When the reaction Si(nPr)(OMe)3 → Si(nPr)(OMe)2* + OMe* (Si(nPr)(OMe)3 = trimethoxy(propyl)silane) on clean (110) surface of molybdenum (1.12 nm² cell, gas at 10 Pa) is calculated with transition-state theory on rev-vdW-DF2//r2SCAN+rVV10 (remark: this method missed its lab check on sticking probabilities; a lower path may exist), the decadic logarithm of the reverse reaction rate constant, k in s⁻¹, at 250 °C is 4.8 and the log10 of the reaction probability at 250 °C is 0.0. We ran transition-state theory on rev-vdW-DF2//r2SCAN+rVV10 on the reaction O-H* + Si(nPr)(OMe)3 → O-Si(nPr)(OMe)2* + MeOH (Si(nPr)(OMe)3 = trimethoxy(propyl)silane) on amorphous Ta2O5 with 4.7 OH per nm² (1.27 nm² cell, gas at 10 Pa) (remark: this method missed its lab check on sticking probabilities; one patch of a glass that a learned potential made; other bonds change too; the saddle may be that of another motion; the slab has a lower form) and found that its decadic logarithm of the reverse reaction rate constant, k in s⁻¹, at 250 °C is -2.4. When the reaction Si(OH)(OtBu)3 → C12H27O4Si* + H* (by C-H scission; Si(OH)(OtBu)3 = tris(tert-butoxy)(hydroxy)silane) on clean (110) surface of tungsten (1.13 nm² cell, gas at 10 Pa) is calculated with transition-state theory on rev-vdW-DF2//r2SCAN+rVV10 (remark: this method missed its lab check on sticking probabilities; crowded by its periodic images; with estimated vibrations), the decadic logarithm of the reverse reaction rate constant, k in s⁻¹, at 250 °C is 3.1 and the log10 of the reaction probability at 250 °C is 0.0. We ran transition-state theory on rev-vdW-DF2//r2SCAN+rVV10 on the reaction MoO2Cl2 → MoO2Cl2* (between the inhibitors) at a full inhibitor layer of pivalic acid (bound by tBuCOOH → C5H9O2* + ½ H2; 3.9 per nm²), less one molecule per cell, on clean TiN(100) (1.78 nm² cell, gas at 10 Pa) (remark: not checked against measurements; from a constrained structure, not a true saddle; the top may be a constrained point on the way into the layer; with estimated vibrations) and found that its decadic logarithm of the reverse reaction rate constant, k in s⁻¹, at 400 °C is -4.3 and its log10 of the reaction probability at 400 °C is -6.2. When the reaction HfCp(NMe2)3 → C11H22HfN3* + H* (by C-H scission; HfCp(NMe2)3 = (cyclopentadienyl)tris(dimethylamido)hafnium) at a full inhibitor layer of acetic acid (bound by AcOH → C2H3O2* + ½ H2; 6.7 per nm²) on clean (111) surface of copper (1.48 nm² cell, gas at 10 Pa) is calculated with transition-state theory on optB88-vdW//r2SCAN+rVV10 (remark: not checked against measurements; a product has no bond to the surface, and might desorb; the inhibitors move aside, over an unknown barrier; with estimated vibrations), the decadic logarithm of the reverse reaction rate constant, k in s⁻¹, at 250 °C is 3.5. We ran transition-state theory on r2SCAN+rVV10 on the reaction [C4H7O]* + Hf(MeCp)2Me(OMe) → Me* + [C4H7O]Hf(MeCp)2(OMe)* (Hf(MeCp)2Me(OMe) = methoxo(methyl)bis(methylcyclopentadienyl)hafnium) at a full inhibitor layer of butanal (bound by butanal → C4H7O* + ½ H2; 3.8 per nm²) on clean (0001) surface of ruthenium (1.57 nm² cell, gas at 10 Pa) (remark: not checked against measurements; a product has no bond to the surface, and might desorb; an unconfirmed saddle; with estimated vibrations) and found that its decadic logarithm of the reverse reaction rate constant, k in s⁻¹, at 250 °C is -1.6. When the reaction N-H* + MoO2(acac)2 → N-MoO2(acac)* + Hacac (MoO2(acac)2 = bis(acetylacetonato)dioxomolybdenum) at a full inhibitor layer of acetic acid (bound by AcOH + NH2* → C2H3O2* + NH3; 4.3 per nm²), less one molecule per cell, on amorphous Si3N4 with 4.3 NH2 and 4.3 NH per nm² (1.16 nm² cell, gas at 10 Pa) is calculated with transition-state theory on rev-vdW-DF2//r2SCAN+rVV10 (remark: not checked against measurements; its edge-sharing tetrahedra may be unusually reactive; one patch of a glass that a learned potential made; the slab has a lower form; with estimated vibrations), the decadic logarithm of the reverse reaction rate constant, k in s⁻¹, at 250 °C is 1.6 and the log10 of the reaction probability at 250 °C is -14.1. When the reaction O-H* + WF6 → O-WF5* + HF on OH-terminated amorphous HfO2 (6.7 OH nm⁻²) (1.19 nm² cell, gas at 10 Pa) is calculated with transition-state theory on rev-vdW-DF2//r2SCAN+rVV10 (remark: this method missed its lab check on sticking probabilities; a higher saddle may lie on the way; a lower path may exist; one patch of a glass that a learned potential made), the decadic logarithm of the reverse reaction rate constant, k in s⁻¹, at 250 °C is 7.3 and the log10 of the reaction probability at 250 °C is 0.0. When the reaction [C6H6N]* + MoO2Cl2 → Cl* + [C6H6N]MoO2Cl at a full inhibitor layer of aniline (bound by aniline + OH* → C6H6N* + H2O; 4.3 per nm²), less one molecule per cell, on OH-terminated amorphous InGaZnO4 (6.9 OH nm⁻²) (1.16 nm² cell, gas at 10 Pa) is calculated with transition-state theory on r2SCAN+rVV10 (remark: not checked against measurements; an unconfirmed saddle; in the adsorbed product the ligand only bridges to the surface; one patch of a glass that a learned potential made; the slab has a lower form; with estimated vibrations), the decadic logarithm of the reverse reaction rate constant, k in s⁻¹, at 400 °C is 10.7. When the reaction O-H* + MoO2Br2 → O-MoO2Br* + HBr on OH-terminated amorphous Al2O3 (7.2 OH nm⁻²) (1.11 nm² cell, gas at 10 Pa) is calculated with transition-state theory on HSE06-D3(BJ)//r2SCAN+rVV10 (remark: r2SCAN+rVV10 missed its lab check on sticking probabilities; one patch of a glass that a learned potential made; other bonds change too; the slab has a lower form), the decadic logarithm of the reverse reaction rate constant, k in s⁻¹, at 250 °C is 8.4 and the log10 of the reaction probability at 250 °C is 0.0. We ran transition-state theory on HSE06-D3(BJ)//r2SCAN+rVV10 on the reaction MoCl5 → MoCl4* + Cl* at a full inhibitor layer of acetylacetone (enol) (bound by Hacac + OH* → C5H7O2* + H2O; 3.0 per nm²), less one molecule per cell, on hydroxylated monoclinic ZrO2(-111), with 4.5 bridging OH per nm² (1.33 nm² cell, gas at 10 Pa) (remark: not checked against measurements; an unconfirmed saddle; the reference layer relaxed to a lower form; with estimated vibrations) and found that its decadic logarithm of the reverse reaction rate constant, k in s⁻¹, at 400 °C is 9.9 and its base-10 logarithm of the per-site forward rate in s⁻¹ at 400 °C, assuming no reverse reaction is 4.1. When the reaction O-H* + Hf(NMe2)4 → O-Hf(NMe2)3* + HNMe2 (Hf(NMe2)4 = tetrakis(dimethylamido)hafnium) at a full inhibitor layer of butyltrihydroxysilane (bound by Si(nBu)(OH)3 + H* → SiC4H11O2* + H2O; 2.8 per nm²), less one molecule per cell, on OH-terminated amorphous SiO2 (4.1 OH nm⁻²) (1.45 nm² cell, gas at 10 Pa) is calculated with transition-state theory on optB88-vdW//r2SCAN+rVV10 (remark: not checked against measurements; from a constrained structure, not a true saddle; one patch of a glass that a learned potential made; the slab has a lower form; with estimated vibrations), the decadic logarithm of the reverse reaction rate constant, k in s⁻¹, at 250 °C is 3.0 and the log10 of the reaction probability at 250 °C is 0.0.